Computed values

Al₃PAsSb (#156) / r2SCAN / c33 147.3 GPa / c44 36.20 GPa / ν (Hill average) 0.255 / empirically estimated Vickers hardness 6.269 GPa / longitudinal acoustic velocity (polycrystalline average) 5.973 km s⁻¹ / isotropic aggregate VS 3.424 km s⁻¹
VPt3Te8 (P2/m) / LDA / net magnetization 0.16 μ_B/atom
In3AlN4 (Cm), -1.5% biaxial strain in the (001) plane / TPSS (remark: doubtful: the gap is so narrow that the bands may be inverted) / conduction-band effective mass 0.05 m_e
B₆Sb (#166) / HSE06@PBE / computed Eg (direct) 3.090 eV